Simulation summary

Calculations on the (11-20) surface of GaSb (R-3m) (8.7 Å film) with HSE06 (remark: doubtful: it includes the strain energy of another functional's geometry) yield a surface energy of 0.56 J/m2.
Calculations on the Ir_Ni[0] defect (next to 8 Al) in IrPt2Ni3Al6 (P4mm, No. 99) (48-atom supercell, elemental reference states) with MACE-MPA-0 (machine-learned potential) yield a defect formation energy of -0.50 eV.
With r2SCAN, we obtain for CsCeS2 (R-3m, No. 166) a net moment of 0.25 μB/atom.
With SCAN+rVV10, we obtain for Hf4TeSe3H4I4 (R3m, No. 160) (remark: doubtful: it includes the strain energy of another functional's geometry) an energy of formation of -1.05 eV/atom.
With PBEsol, we obtain for the F_i[0] defect in Rb2KPdF6 (I4/m, No. 87) (30-atom simulation cell) a density of states within about 0.4 eV of the Fermi level of 0.423 states/eV per atom.
With vdW-DF2, we obtain for ScAlN2 (C2/m, No. 12) a calculated widest gap near the Fermi level of 0.987 eV and a calculated gap between filled and empty levels of 0.987 eV.
With SCAN+rVV10, we obtain for Bi3AsS3 (P2_1/m, No. 11) a calculated widest gap near the Fermi level of 0.511 eV and a calculated gap between filled and empty levels of 0.511 eV.
Calculations on a LaY4P5(100) slab (Immm, No. 71) (8.0 Å thick film) with LDA yield a work function of 3.89 eV.
Calculations on the Ge_In defect in Rb2KInF6 (I4/m, No. 87) (on 1 of 4 sublattice sites) with r2SCAN yield a net spin moment of the cell of 1 μB and a largest spin moment on one atom of 0.303 μB.
With PET-OMAD-S+D3(BJ) (machine-learned potential), we obtain for As substituting for S (site 2 of 4) in SnW2MoS8 (P-6m2) (1 in 24) a substitution energy of 1.72 eV.
Calculations on Pt6Ni5Si (Cmmm, No. 65) with LDA yield a density of states within about 0.4 eV of the Fermi level of 1.413 states/eV per atom, a spin polarisation near the Fermi level of -30.59 % and a largest spin moment on one atom of 0.614 μB.
With HSE06, we obtain for a 2D sheet of AgCrP2S6 (P2/c, No. 13) (N = 2 layers) (remark: not the ground state) a mean electron mass of 1.00 m_e.
Calculations on a Hf2VCN2(11-20) slab (P3m1, No. 156) (7.9 Å thick film) with r2SCAN yield a work function of 3.34 eV.
With r2SCAN, we obtain for a VB3(11-20) slab (R-3m, No. 166) (4.4 Å thick film) a work function of 4.85 eV.
With SevenNet-l3i5 (machine-learned potential), we obtain for Na5HCl4 (I4/mmm, No. 139) a lowest optical phonon at the zone centre (negative if imaginary) of -155.2 cm⁻¹.
With HSE06, we obtain for the Na_Ca defect (site 1 of 3) in SrCa5O6 (C2/m, No. 12) (on 1 of 15 sublattice sites) a calculated widest gap near the Fermi level of 5.034 eV, a calculated gap between filled and empty levels of 0.000 eV and a largest spin moment on one atom of 0.331 μB.
With r²SCAN+D3(BJ), we obtain for a sheet of Sb2SeTe2 (C2/m) (2 layers) a cleavage energy of 0.32 J/m2.
With MACE-MPA-0 (machine-learned potential), we obtain for Sr3CaPd4P4 (Pmm2, No. 25) a shear modulus (Hill average) of 32.80 GPa, a Young's modulus (Hill average) of 85.82 GPa, a highest zone-centre vibration of the computed cell of 277.2 cm⁻¹, a Poisson's ratio (Hill average) of 0.308, a longitudinal speed of sound in a polycrystal of 4.663 km/s and a transverse speed of sound in a polycrystal of 2.456 km/s.
With r2SCAN, we obtain for the Ti_Hf defect in hexagonal HfB2 (on 1 of 8 sublattice sites) a density of states within about 0.4 eV of the Fermi level of 0.107 states/eV per atom.
With LDA, we obtain for the In_Cd defect (site 2 of 5) in Cd7ZnS8 (Amm2, No. 38) (on 1 of 14 sublattice sites) (remark: doubtful: it includes the strain energy of another functional's geometry) a substitution energy of 0.65 eV.
With LDA, we obtain for a Cs2IrOCl5(001) slab (Cmcm, No. 63) (12.9 Å thick film) an electron affinity of 5.23 eV.
Calculations on K4AgAuBr10 (P4mm, No. 99) with r2SCAN yield a volume of 33.5 Å³/atom.
Calculations on MgTiAuAg (F-43m, No. 216) with PBEsol yield a density of states within about 0.4 eV of the Fermi level of 0.611 states/eV per atom.
Calculations on HfCo4As2 (P4_2/mnm, No. 136) with PBEsol yield a bulk modulus of 209 GPa.
With PBEsol+DMFT, we obtain for WCrMn4 (F-43m, No. 216) a largest lasting moment of a d shell in the paramagnet of 0.871 μB and a largest instantaneous moment of a d shell of 2.295 μB.
With N12, we obtain for a PdZn5(010) slab (Cmmm, No. 65) (17.3 Å thick film) a density of states within about 0.2 eV of the Fermi level of 0.287 states/eV per atom.
With mBEEF, we obtain for a 2D sheet of CdAlCl4 (P-1, No. 2) (N = 2 layers) an electron affinity of 3.47 eV.
With HSE06, we obtain for HgMg3Te4 (Cm, No. 8) a calculated band gap of 1.50 eV.
Calculations on the Bi_Y defect in YB6 (Pm-3m, No. 221) (on 1 of 8 sublattice sites) with r2SCAN yield a substitution energy of 6.71 eV.
With vdW-DF-cx, we obtain for the Sr_In defect in chalcopyrite CuInS2 (I-42d, No. 122) (on 1 of 8 sublattice sites) (remark: doubtful: it includes the strain energy of another functional's geometry) a substitution energy of -1.84 eV.
With PET-MAD-S 1.6 (machine-learned potential), we obtain for a VMo3(010) slab (Immm, No. 71) (10.9 Å thick film) a surface energy of 2.99 J/m2.
With vdW-DF-C09, we obtain for Pd6Ni2AgSn3 (C2/m) (remark: doubtful: the average over energy may be far from the value at the Fermi level itself, and can even change the other way) a density of states within about 0.4 eV of the Fermi level of 0.366 states/eV per atom.